Simulation summary

Task: estimate the ωB97M-V/SMD//B3LYP-D4 with no outer waters result for [Mg(SO4)(OH)(H2O)4]− in water (octahedral, singlet, ligand bound by 1 sulfuryl O; ligand, in any protonation state: sulfate).
Answer: Wiberg bond order from magnesium to the ligand's sulfuryl O 0.12, Wiberg index for the magnesium–hydroxide bond 0.13, Mg–Ow Wiberg bond index (min) 0.07 and maximum magnesium–water bond order (Wiberg) 0.09